Calculated properties

| Crystal | Space group | Case | Method | Remark | Result |
|---|---|---|---|---|---|
| Dy2O2S | P63/mmc, no. 194 | - | DD-r2SCANH | 4f levels left out | calculated energy band gap 4.60 eV |
| HfZrO4 | P21, no. 4 | - | r2SCAN | - | ε∞ (r2SCAN) 4.87 |
| Ni2AlSi | Fm-3m, no. 225 | (1 1 0) facet, spin-paired calculation | r2SCAN | - | E_vac − EF 4.80 eV |
| Mg2Ni3Pt | P63/mmc | (10-12) surface | r2SCAN | - | E_vac − EF 4.02 eV |
| CaLaAgHgO4 | P2/m, no. 10 | - | r2SCAN | - | ε∞ (r2SCAN) 4.28 |
| KBaZrTaO6 | P4/nmm | - | r2SCAN | - | ρ_calc 6.53 g/cm^3; energy above the convex hull of competing phases -22 meV atom⁻¹; cohesive energy Ec 6.64 eV/atom |
| Sr3IrO6 | P21/c, no. 14 | - | r2SCAN | - | largest local moment 1.19 μ_B; saturation magnetisation μ_0M_s 0.00 T; magnetic energy difference ΔE = E_other − EFM (lowest-energy other order) -28 meV per magnetic atom |
| ZrSn(BO3)2 | R-3, no. 148 | (0001) facet | r2SCAN+rVV10 | - | surface energy 0.28 J m⁻² |